DFT results

Within DFT (r2SCAN), BClMg2N2 (Pbca, orthorhombic) is found to have a magnitude of C_Q(Cl) of 5.21 MHz and a highest Cl NQR frequency of 2.92 MHz.

Within DFT (r2SCAN), Sr2MgPt2 (Immm) is found to have a magnitude of C_Q(Mg) of 13.4 MHz and a highest Mg NQR frequency of 3.67 MHz.

HfMn4P2 (P42/mnm, tetragonal) was studied in DFT (r2SCAN), where its magnitude of C_Q(Mn) equals 26.2 MHz, its highest Mn NQR frequency equals 7.83 MHz, its electric field gradient V_zz at P equals 2.20 ×10²¹ V/m² and its electric field gradient asymmetry η at the phosphorus nucleus equals 0.35.

Within DFT (r2SCAN), F13InSb4 (I-4, tetragonal) is found to have a magnitude of C_Q(Sb) of 486 MHz and a highest Sb NQR frequency of 145 MHz.

Within DFT (r2SCAN), MgPd6V (P4/mmm, tetragonal) is found to have a magnitude of C_Q(V) of 1.47 MHz and a highest V NQR frequency of 0.314 MHz.

Within DFT (r2SCAN), ZrMo (Imma) is found to have a magnitude of C_Q(Mo) of 1.63 MHz and a highest Mo NQR frequency of 0.473 MHz.

As2F8Zn (C2/c, monoclinic) was studied in r2SCAN+rVV10, where its magnitude of C_Q(As) equals 183 MHz and its highest As NQR frequency equals 91.4 MHz.

CrMnRu (Imma, orthorhombic) was studied in DFT (r2SCAN), where its magnitude of C_Q(Mn) equals 29.3 MHz, its highest Mn NQR frequency equals 8.76 MHz, its electric field gradient V_zz at Ru equals -1.43 ×10²¹ V/m², its electric field gradient asymmetry η at the ruthenium nucleus equals 0.89, its magnitude of C_Q(Ru) equals 16.0 MHz and its highest Ru NQR frequency equals 4.30 MHz.

Within DFT (r2SCAN), CuF11Hf2 (C2/c, monoclinic) is found to have a magnitude of C_Q(Hf) of 1413 MHz and a highest Hf NQR frequency of 301 MHz.

Within DFT (r2SCAN), MgHfZn3 (Cmcm) is found to have a magnitude of C_Q(Hf) of 2460 MHz and a highest Hf NQR frequency of 527 MHz.

Within r2SCAN+U, Ba10CuO20Ru4 (I4/m, tetragonal) is found to have a magnitude of C_Q(Ru) of 77.5 MHz and a highest Ru NQR frequency of 20.8 MHz.

Within DFT (r2SCAN), Ru2ScTa (Pmma, orthorhombic) is found to have a magnitude of C_Q(Ta) of 490 MHz and a highest Ta NQR frequency of 104 MHz.

Within r2SCAN+rVV10, BiEuNa3P2Sr2 (Amm2, orthorhombic) is found to have a magnitude of C_Q(Eu) of 307 MHz, a highest Eu NQR frequency of 91.9 MHz, an electric field gradient V_zz at Bi of -31.4 ×10²¹ V/m², an electric field gradient asymmetry η at the bismuth nucleus of 0.08, a magnitude of C_Q(Bi) of 321 MHz and a highest Bi NQR frequency of 53.4 MHz.

Within DFT (r2SCAN), Ga3GeLa (Cmcm, orthorhombic) is found to have a magnitude of C_Q(Ge) of 21.8 MHz and a highest Ge NQR frequency of 3.45 MHz.

In3La3Pd2Pt (P-62m, hexagonal) was studied in DFT (r2SCAN), where its magnitude of C_Q(Pd) equals 258 MHz, its highest Pd NQR frequency equals 77.3 MHz, its electric field gradient V_zz at In equals 1.54 ×10²¹ V/m², its electric field gradient asymmetry η at the indium nucleus equals 0.12, its magnitude of C_Q(In) equals 28.7 MHz and its highest In NQR frequency equals 4.77 MHz.

Within DFT (r2SCAN), Sr6CdZr(BO3)6 (R-3) is found to have a magnitude of C_Q(B) of 2.62 MHz and a highest B NQR frequency of 1.34 MHz.